First-principles data

Within PET-OMat-S (machine-learned potential), PdNiSn4 (P4/mmm) is found to have a cell volume per atom of 22.2 A^3/atom.
Within DD-r²SCANH, orthorhombic CN (Pnnm) ((010)-plane biaxial strain: +1%) is found to have a theoretical minimum direct energy gap of 6.219 eV.
hexagonal Nd2AuZnSi2 (P-6m2) was studied in WC, where its average DOS within approximately ±0.2 eV of the Fermi level equals 5.188 states/eV per atom, its spin polarization near the Fermi level equals 96.37 % and its largest on-site spin moment equals 3.305 Bohr magnetons.
Within r²SCAN, BeCu2SiS4 (I-42m) is found to have a formation energy per atom of -0.72 eV/atom.
orthorhombic ordered In0.25Ga0.75As0.5P0.5 (Amm2) was studied in r²SCAN, where its formation energy per atom equals -0.43 eV/atom.
tetragonal CaRhNiGe2 (I-4m2) (with the lattice vectors of CaRhNiSi2) was studied in SevenNet-l3i5 (machine-learned potential), where its min. optical phonon freq. at Γ (imag. as negative) equals 101.4 cm-1.
BiSbSTe2 (Cm) (+1% uniaxial strain along [010]) was studied in rVV10 (remark: without LO-TO splitting), where its highest Γ-point phonon frequency equals 199 cm-1.
tetragonal Cd4BiTeSBr (I-4m2) was studied in MACE-MPA-0 (machine-learned potential), where its formation energy per atom equals -0.31 eV/atom.
trigonal HfSnTe4 (P3m1) was studied in r²SCAN+D3(BJ), where its cell volume per atom equals 32.3 A^3/atom.
Within PET-OMat-S (machine-learned potential), Cd2MnS3 (P63mc) (remark: not the ground state; without LO-TO splitting) is found to have a highest Γ-point phonon frequency of 307 cm-1.
monoclinic ordered Nb2In0.5Ga0.5 (C2/m) was studied in GGA-PBEsol, where its Nb-site bond length averaged over the 12 nearest neighbours equals 2.965 Å.
trigonal Ga2AlAs3 (P3m1) was studied in PET-OMat-S (machine-learned potential), where its directionally averaged lattice thermal conductivity κL at 300 K equals 29.40 W/mK, its lattice thermal conductivity κ⊥ (normal to c) at 300 K equals 31.76 W/mK, its κL along the c axis at 300 K equals 24.66 W/mK and its average lattice thermal conductivity of the isotopically pure crystal at 300 K equals 29.80 W/mK.
Within r²SCAN+rVV10, cubic Y2Ni6B (Fm-3m) is found to have a cell volume per atom of 12.9 A^3/atom.
Within GGA-PBEsol, trigonal WMo5N3 (P3m1) is found to have a C33 of 544.8 GPa, a C44 of 127.4 GPa, a νH of 0.347, a longitudinal sound velocity vl (polycrystalline) of 6.667 km/s, a transverse sound velocity vt of the polycrystalline aggregate of 3.223 km/s and a Debye characteristic temperature from elastic data of 474.1 K.
Within r²SCAN, cubic Ta2WCo (Fm-3m) (with the lattice vectors of Ta2WRu) (remark: without LO-TO splitting) is found to have a highest Γ-point phonon frequency of 198 cm-1.
orthorhombic Ca2ZnAl (Cmcm) was studied in DFT-LDA, where its cell volume per atom equals 23.2 A^3/atom.
Within r²SCAN, monoclinic ordered MgZr1.5Ti0.5O5 (Cm) is found to have a formation energy per atom of -3.43 eV/atom.
tetragonal MgLa2Ga3 (P4/mmm) was studied in PBEsol+SOC, where its average DOS within approximately ±0.2 eV of the Fermi level equals 0.652 states/eV per atom.
Within r²SCAN, monoclinic Mg4CdZnO6 (Pm) (remark: doubtful) is found to have a hole effective mass (harmonic mean over directions) of 1.757 m_0.
Within GGA-PBEsol, monoclinic ZnSeF (C2) ((001)-plane biaxial strain: +1.6%) is found to have a strain energy of 1.757 meV atom⁻¹ and a mean in-plane normal stress in the tension-positive convention of 0.824 GPa.
In5PAs2Sb2 (C2/m) was studied in PET-OMat-S (machine-learned potential), where its formation energy per atom equals 0.01 eV/atom.
orthorhombic ordered Na1.5Li1.5H2At (C222) was studied in AM05 (remark: doubtful), where its conduction-band effective mass equals 0.39 m_0.
tetragonal BeCdSn2As4 (I-4) was studied in HISS+SOC, where its theoretical minimum direct energy gap equals 0.949 eV.
Within r²SCAN, tetragonal TiNbGa6 (P4/mmm) (with the lattice vectors of TiNbAl6) is found to have a room-temperature resistivity of 21.7 μΩ·cm.